Calculated properties

Compound, Space group, Case, Functional, Range of ⁵⁷Fe Mössbauer isomer shifts across sites [mm/s], Iron-57 quadrupolar splitting (QS) [mm/s]
KFeC3N3, "R-3m, #166", element: Fe, DFT-r2SCAN, 0.48, 0.01